DFT results

When an O atom (bonded to 2 In and 2 Ga; 2.86 Å from the defect) at an O vacancy holding two H (charge 0; as two H on metals; the missing O was bonded to 1 In and 2 Ga; nearest metals Ga at 1.8 Å, In at 2.2 Å, Ga at 2.4 Å, Ga at 3.4 Å and Ga at 3.8 Å) in amorphous 2:3:1 indium-gallium-zinc oxide is calculated with LAK on r2SCAN geometries (remark: such values missed their lab check; a learned potential made the glass), the ¹⁷O quadrupolar coupling constant C_Q is -3.40 MHz. When an O atom (bonded to 2 In and 1 Ga; 3.90 Å from the defect) at an O vacancy holding one H (charge -1; as H on metal; the missing O was bonded to 2 In and 2 Ga; nearest metals Ga at 2.3 Å, In at 2.3 Å, Ga at 2.5 Å, In at 2.7 Å and Ga at 2.8 Å) in amorphous indium gallium oxide with an atomic In:Ga ratio of 1:1 is calculated with HSE06 on r2SCAN geometries (remark: such values missed their lab check; a learned potential made the glass; it may ionize in a larger cell; metals trap two of the electrons, and in HSE06 such forms are almost never as stable as charge +1), the ¹⁷O quadrupolar coupling constant C_Q is 6.42 MHz. We ran LAK on r2SCAN geometries on an O atom (bonded to 4 In; 3.99 Å from the defect) at interstitial H (charge -1; as H on metal; nearest metals In at 1.9 Å, In at 2.0 Å, In at 2.8 Å, Zn at 3.0 Å and In at 3.2 Å) in amorphous In-Zn oxide (In:Zn = 5:1) (remark: such values missed their lab check; a learned potential made the glass; usually not the lowest form at this charge; includes a lasting rearrangement of the glass; the sign means little, as η is near 1) and found that its ¹⁷O quadrupolar coupling constant C_Q is 2.27 MHz. We ran r2SCAN with semicore states on an O atom (bonded to 2 Ga and 1 Zn at 1.81 to 2.45 Å) in amorphous gallium zinc oxide with an atomic Ga:Zn ratio of 2:1 (no defects, quench #6) (remark: such values missed their lab check; a learned potential made the glass) and found that its ¹⁷O quadrupolar coupling constant C_Q is 4.38 MHz. When an O atom (bonded to 3 Ga at 1.85 to 1.95 Å) (the highest in coupling of 3 such) in a-Ga2O3 (no defects, quench #6) is calculated with r2SCAN with semicore states (remark: such values missed their lab check; a learned potential made the glass), the ¹⁷O quadrupolar coupling constant C_Q is 6.43 MHz. We ran LAK on r2SCAN geometries on an O atom (bonded to 2 In and 1 Ga at 1.84 to 2.13 Å) in amorphous 1:2:1 indium-gallium-zinc oxide (no defects, quench #6) (remark: such values missed their lab check; a learned potential made the glass) and found that its ¹⁷O quadrupolar coupling constant C_Q is 5.47 MHz. When an O atom (bonded to 1 In, 1 Ga and 2 Zn; 2.90 Å from the defect) at an O vacancy holding one H (charge -1; as H on metal; the missing O was bonded to 3 In; nearest metals In at 1.9 Å, In at 2.2 Å, In at 2.2 Å, Zn at 3.5 Å and Zn at 3.5 Å) in amorphous 3:1:2 indium-gallium-zinc oxide is calculated with HSE06 on r2SCAN geometries (remark: such values missed their lab check; a learned potential made the glass; it may ionize in a larger cell; metals trap two of the electrons, and in HSE06 such forms are almost never as stable as charge +1; includes a lasting rearrangement of the glass; the sign means little, as η is near 1), the ¹⁷O quadrupolar coupling constant C_Q is -3.18 MHz. When an O atom (bonded to 3 In and 1 Zn; 3.19 Å from the defect) at an O vacancy holding two H (charge 0; as two H on metals; the missing O was bonded to 4 Zn; nearest metals Zn at 1.9 Å, Zn at 1.9 Å, Zn at 1.9 Å, Zn at 2.2 Å and Ga at 3.5 Å) in amorphous 5:1:6 indium-gallium-zinc oxide is calculated with LAK on r2SCAN geometries (remark: such values missed their lab check; a learned potential made the glass; the sign means little, as η is near 1), the ¹⁷O quadrupolar coupling constant C_Q is 1.78 MHz. When an O atom (bonded to 2 Ga and 1 Zn at 1.82 to 1.89 Å) in amorphous 1:3:6 indium-gallium-zinc oxide (no defects, quench #6) is calculated with r2SCAN with semicore states (remark: such values missed their lab check; a learned potential made the glass), the ¹⁷O quadrupolar coupling constant C_Q is 4.60 MHz. We ran LAK on r2SCAN geometries on an O atom (bonded to 1 Ga and 3 Zn at 1.84 to 2.16 Å) in amorphous 1:4:1 indium-gallium-zinc oxide (no defects, quench #8) (remark: such values missed their lab check; a learned potential made the glass; the sign means little, as η is near 1) and found that its ¹⁷O quadrupolar coupling constant C_Q is -3.17 MHz. We ran r2SCAN with semicore states on an O atom (bonded to 3 In at 2.12 to 2.21 Å) in a-In2O3 (no defects, quench #5) (remark: such values missed their lab check; a learned potential made the glass) and found that its ¹⁷O quadrupolar coupling constant C_Q is -2.94 MHz. When an O atom (bonded to 1 In and 2 Ga at 1.85 to 2.12 Å) in amorphous 5:1:3 indium-gallium-zinc oxide (no defects, quench #5) is calculated with LAK on r2SCAN geometries (remark: such values missed their lab check; a learned potential made the glass), the ¹⁷O quadrupolar coupling constant C_Q is 4.96 MHz. When an O atom (bonded to 3 In and 1 Ga at 1.87 to 2.44 Å) in amorphous 10:1:1 indium-gallium-zinc oxide (no defects, quench #7) is calculated with r2SCAN with semicore states (remark: such values missed their lab check; a learned potential made the glass), the ¹⁷O quadrupolar coupling constant C_Q is 3.41 MHz. When an O atom (bonded to 1 In, 1 Ga and 2 Zn; 3.19 Å from the defect) at an O vacancy holding one H (charge -1; as H on metal; the missing O was bonded to 2 Ga and 1 Zn; nearest metals Ga at 1.5 Å, Ga at 1.7 Å, Zn at 2.1 Å, Zn at 3.2 Å and Zn at 3.4 Å) in amorphous In-Ga-Zn oxide (In:Ga:Zn = 1:1:2) is calculated with LAK on r2SCAN geometries (remark: such values missed their lab check; a learned potential made the glass; metals trap two of the electrons, and in HSE06 such forms are almost never as stable as charge +1), the ¹⁷O quadrupolar coupling constant C_Q is 2.46 MHz. We ran HSE06 on r2SCAN geometries on an O atom (bonded to 3 Ga; 3.56 Å from the defect) at an O vacancy (charge +2; the missing O was bonded to 1 In and 2 Ga; nearest metals Ga at 2.1 Å, Ga at 2.3 Å, In at 2.4 Å, Ga at 3.1 Å and Ga at 3.2 Å) in amorphous indium gallium oxide with an atomic In:Ga ratio of 1:5 (remark: such values missed their lab check; a learned potential made the glass; includes a lasting rearrangement of the glass) and found that its ¹⁷O quadrupolar coupling constant C_Q is 5.92 MHz. When an O atom (neighbours Zn at 1.94 Å (which has 4 O), Zn at 1.97 Å (4 O), Zn at 2.00 Å (4 O), In at 2.19 Å (4 O); 3.15 Å from the defect) at an O vacancy (charge 0; the missing O was bonded to 1 In and 3 Zn; nearest metals Zn at 1.6 Å, In at 1.6 Å, Zn at 2.2 Å, Zn at 2.8 Å and In at 3.3 Å) in amorphous In-Zn oxide (In:Zn = 1:2) is calculated with r2SCAN (remark: such values missed their lab check; a learned potential made the glass; it may ionize in a larger cell), the ¹⁷O quadrupolar coupling constant C_Q is -2.72 MHz and the asymmetry parameter η of the electric field gradient tensor is 0.65.